DFT results

Compound, System, Theory, Remark, Desorption energy of the gaseous product [eV]
α-quartz SiO2(0001) with 9.7 geminal silanols per nm², "etch step (*O)2SiF(OH) + HF(g) + HF(g) → (*O)SiF2(OH) + *OH + HF(g) (HF breaking the Si-O back bond, with a second HF as the proton's relay), 1.44 nm² cell", ωB97M-V//r2SCAN+rVV10, not checked against measurements; a better way to the gas may need less, 0.46